Simulation summary

At the GGA-PBEsol level, rhombohedral Zr$_3$TaNb$_8$ intermetallic (space group R3m, No. 160) (lattice fixed to that of Zr$_3$TaCr$_8$) shows a calculated energy band gap of 0.00 eV.

According to GGA-PBEsol, monoclinic Pd$_8$Pb$_2$Bi intermetallic (space group C2/m, No. 12) has a calculated energy band gap of 0.00 eV.

At the HSE12 level, tetragonal Rh$_2$CoNiAl$_4$ intermetallic (space group P4mm, No. 99) shows a calculated energy band gap of 0.00 eV.

At the HSE level, Ta2Ag (space group Fmmm) shows a calculated energy band gap of 0.00 eV.

According to LDA, Si2CGe (space group Cm) (+0.75% biaxial strain in the (001) plane) has a calculated energy band gap of 0.00 eV.

According to HSE, monoclinic ordered ZnTe$_{0.25}$S$_{0.25}$Se$_{0.5}$ (space group Pm, No. 6) (Pm configuration, 62% heteroatomic pairs) has a calculated energy band gap of 1.76 eV.

According to HSE12s, rhombohedral ordered Cd$_{0.5}$Zn$_{0.5}$S$_{0.25}$Se$_{0.75}$ (space group R3m, No. 160) has a calculated energy band gap of 1.73 eV.

At the HSE level, orthorhombic MnFe$_8$Pd$_3$ intermetallic (space group Pmmm, No. 47) shows a calculated energy band gap of 0.00 eV.

According to HSE, trigonal MgS (magnesium sulfide) (space group P3m1, No. 156) has a calculated energy band gap of 4.52 eV.

According to r²SCAN, monoclinic Ba$_3$Li$_3$CdAu$_4$ intermetallic (space group Cm, No. 8) has a calculated energy band gap of 0.00 eV.

According to HSE, W (space group Im-3m) (-1% uniaxial strain along [110]) has a calculated energy band gap of 0.00 eV. When unstrained W (Im-3m) is measured, the band gap is 0 eV (a metal, no gap).

According to HSE06+D3, trigonal Zn$_3$SiO$_2$F$_6$ (space group P$\bar{3}$m1, No. 164) has a calculated energy band gap of 5.28 eV.